Compound  Space group  Case  Functional  Result
Heusler Co2TiAl  Fm-3m  (100) surface, ending in half a plane of Co over TiAl  r2SCAN  Δz of surface Co (positive away from the slab center) -0.14 angstrom
orthorhombic Ag2MgGeS4(120) surface  Pmn21  AgS-terminated, with Mg, S and S beneath  r2SCAN  Δz of surface S (positive away from the slab center) 0.08 angstrom; Δz of surface Ag (positive away from the slab center) -0.42 angstrom
AuPS4  P-1  (01-1) surface, ending in S over S and S  r2SCAN+rVV10  Δz of surface S (positive away from the slab center) 0.01 angstrom
orthorhombic CaTaO2N(100) surface  Pmc21  terminated by half a layer of CaO, with O beneath  r2SCAN  Δz of surface Ca (positive away from the slab center) -0.10 angstrom; Δz of surface O (positive away from the slab center) -0.05 angstrom
hexagonal CsV3O6(SeO3)2(10-10) surface  P63  terminated by 2 O, with O beneath  r2SCAN  Δz of surface O (positive away from the slab center) 0.11 angstrom
orthorhombic Sc4As3Se(110) surface  Cmmm  terminated by half a layer of AsSe, with 2 Sc beneath  r2SCAN  Δz of surface As (positive away from the slab center) -0.06 angstrom; Δz of surface Se (positive away from the slab center) -0.04 angstrom
orthorhombic Ti5CN4(011) surface  Immm  terminated by half a layer of Ti, with N, Ti, N, Ti and C beneath  r2SCAN  Δz of surface Ti (positive away from the slab center) -0.10 angstrom
monoclinic NaAuS4O14(001) surface  P21/c  O-terminated, with O, S, O, O and O beneath  r2SCAN  Δz of surface O (positive away from the slab center) 0.05 angstrom
monoclinic CaAgGe2O6(110) surface  C2/c  O-terminated, with Ca beneath  r2SCAN  Δz of surface O (positive away from the slab center) 0.12 angstrom
monoclinic ScV2O6(010) surface  Cm  ScV2O6-terminated, with ScV2O6 beneath  r2SCAN+U  Δz of surface V (positive away from the slab center) -0.02 angstrom; Δz of surface Sc (positive away from the slab center) -0.42 angstrom
anti-Th3P4-type Tb4Bi3(100) surface  -  terminated by half a layer of Bi, with 2 Tb beneath  r2SCAN+rVV10  Δz of surface Bi (positive away from the slab center) -0.01 angstrom
rhombohedral Ba2SeS(10-14) surface  R-3m  Ba2SeS-terminated, with Ba2SeS beneath  r2SCAN+rVV10  Δz of surface Ba (positive away from the slab center) -0.05 angstrom; Δz of surface Se (positive away from the slab center) 0.01 angstrom; Δz of surface S (positive away from the slab center) -0.09 angstrom
trigonal LaInTeO6(10-10) surface  P-31c  terminated by In (out of InTeO2), with 2 O, TeO2 (out of InTeO2) and 2 O beneath  r2SCAN  Δz of surface In (positive away from the slab center) -0.27 angstrom
monoclinic Ru2O5(100) surface  C2/c  terminated by half a layer of O, with O and Ru beneath  r2SCAN  Δz of surface O (positive away from the slab center) -0.06 angstrom
MnGeO3  C2/c  (110) surface, ending in O over Mn  r2SCAN+U  Δz of surface O (positive away from the slab center) -0.02 angstrom
orthorhombic BaPtCd2(010) surface  Cmcm  Ba-terminated, with 2 Cd beneath  r2SCAN  Δz of surface Ba (positive away from the slab center) -0.08 angstrom